Simulation summary

## Fm-3m RbBr(110) on R-3m RbTmO2(10-14), fit 2
r2SCAN+rVV10 results
W_sep: 0.280 J/m²
shortest interfacial contact distance: 2.93 Å
interface dipole (ID): 0.236 eV

## tetragonal Nb5Si3(100) deposited on cubic CaO(100)
r2SCAN+rVV10 results
shortest interfacial contact distance: 2.00 Å
interface dipole (ID): 2.92 eV

## β-Ga1.75Al0.25O3/β-In0.5Al1.5O3 heterojunction (substrate: β-Ga2O3(001))
a dielectric-dependent hybrid+SOC results
Ec(β-In0.5Al1.5O3) - Ec(β-Ga1.75Al0.25O3): 0.585 eV
calculated Eg(β-Ga1.75Al0.25O3): 5.23 eV
calculated Eg(β-In0.5Al1.5O3): 6.11 eV

## fcc Rh(100) deposited on cubic ScAs(100)
r2SCAN+rVV10 results
W_sep: 3.99 J/m²
shortest interfacial contact distance: 2.53 Å
ΔΦ (Rh relative to ScAs): 0.826 eV

## P42/nmc HfO2(101) on P-3m1 Ge2As2Te5(0001)
r2SCAN+rVV10 results
W_sep: 0.350 J/m²
shortest interfacial contact distance: 3.05 Å
interface dipole (ID): 0.719 eV

## Mo(110) in contact with monazite-type LaPO4(010)
r2SCAN+rVV10 with HSE06 band edges results
electron injection barrier: 2.78 eV

## rock-salt LiF(100) deposited on rhombohedral CdCl2(0001)
r2SCAN+rVV10 results
W_sep: 0.193 J/m²
shortest interfacial contact distance: 3.03 Å
interface dipole (ID): -0.213 eV

## In0.25Ga0.75Sb/AlAs0.5Sb0.5 on GaAs0.25Sb0.75(001)
HSE06+SOC results
Ec(AlAs0.5Sb0.5) - Ec(In0.25Ga0.75Sb): 0.138 eV
Ev(In0.25Ga0.75Sb) - Ev(AlAs0.5Sb0.5): 0.871 eV
calculated Eg(In0.25Ga0.75Sb): 0.460 eV
calculated Eg(AlAs0.5Sb0.5): 1.47 eV

## monolayer GaSe on RuO2(110)
r2SCAN+rVV10 with HSE06 band edges results
remark: this method failed a lab check: a barrier's change between two contacts, against spectra
electron injection barrier: 2.06 eV
hole injection barrier: 0.926 eV

## Pnma LaLuO3(100) on I4mm BaSrTi2O6(100) [perovskite (110)]
r2SCAN+rVV10 results
W_sep: 2.77 J/m²
shortest interfacial contact distance: 1.98 Å
interface dipole (ID): -0.551 eV

## C2/c BiVO4(010) on Pca21 ZrO2(100)
r2SCAN+rVV10 with HSE06 band edges results
Ev(BiVO4) - Ev(ZrO2): 0.610 eV
Ec(BiVO4) - Ec(ZrO2): -1.75 eV

## ZnS0.125Te0.875/MgS on ZnSe0.746Te0.254(110)
HSE06+SOC results
Ec(MgS) - Ec(ZnS0.125Te0.875): -0.169 eV
Ev(ZnS0.125Te0.875) - Ev(MgS): 2.61 eV
calculated Eg(ZnS0.125Te0.875): 1.85 eV
calculated Eg(MgS): 4.29 eV

## tetragonal Nb4O5(100) contact on cubic CaS(100)
r2SCAN+rVV10 with HSE06 band edges results
remark: this method failed a lab check: a barrier's change between two metals on one substrate
electron injection barrier: 0.504 eV
hole injection barrier: 2.89 eV

## NaSbO3/BiGaO3 heterojunction (substrate: NdGaO3(001))
a dielectric-dependent hybrid+SOC results
Ev(NaSbO3) - Ev(BiGaO3): -1.81 eV
calculated Eg(NaSbO3): 3.60 eV
calculated Eg(BiGaO3): 3.33 eV

## zinc-blende ZnTe(111)B on orthorhombic CsO(010)
r2SCAN+rVV10 with HSE06 band edges results
Ev(ZnTe) - Ev(CsO): -0.532 eV
Ec(ZnTe) - Ec(CsO): -1.73 eV

## I4/mmm CaO2(001) on P4/nmm BiOI(001)
r2SCAN+rVV10 results
W_sep: 0.280 J/m²
shortest interfacial contact distance: 3.12 Å
interface dipole (ID): -0.0813 eV

## F-43m CuBr(111)A on P21/m Zn3Mo2O9(001)
r2SCAN+rVV10 with HSE06 band edges results
Ev(CuBr) - Ev(Zn3Mo2O9): 2.19 eV
Ec(CuBr) - Ec(Zn3Mo2O9): -0.0271 eV

## monolayer PbI2 on Pt(111)
r2SCAN+rVV10 with HSE06 band edges results
remark: this method failed a lab check: a barrier's change between two contacts, against spectra
hole injection barrier: 2.05 eV

## cubic YbHg(100) deposited on orthorhombic Rh2O3(100)
r2SCAN+rVV10 results
shortest interfacial contact distance: 2.14 Å
interface dipole (ID): -1.45 eV

## Fm-3m Rh(100) on P-43m Cu3TaTe4(100)
r2SCAN+rVV10 with HSE06 band edges results
remark: this method failed a lab check: a barrier's change between two metals on one substrate
electron injection barrier: 0.753 eV
hole injection barrier: 0.880 eV

## Pm-3m KZnF3(110) on Fd-3m ZnCr2O4(110), fit 2
r2SCAN+rVV10 results
W_sep: 2.10 J/m²
shortest interfacial contact distance: 1.90 Å
interface dipole (ID): -0.641 eV

## Nb1 W9 [P-1, no. 2]
DFT (r2SCAN) results
bulk modulus K: 304 GPa

## cubic Si(110) deposited on perovskite YScO3(110), lattice match 4
r2SCAN+rVV10 results
W_sep: 1.83 J/m²
shortest interfacial contact distance: 1.68 Å
interface dipole (ID): 2.51 eV

## hexagonal Nb4AlC3(0001) deposited on cubic MgS(100)
r2SCAN+rVV10 results
shortest interfacial contact distance: 2.70 Å
interface dipole (ID): 2.01 eV